Calculated properties

r2SCAN+rVV10 gives ZnMnO2F2 in #65 a mass per unit volume of 4.848 g/cm3, a mean nearest-neighbour distance of 1.875 Å, a lattice constant a of 6.083 Å, a unit cell dimension b of 7.083 Å, a c of 3.026 Å and an average distance from the Zn site to its 6 nearest neighbors of 2.076 Å.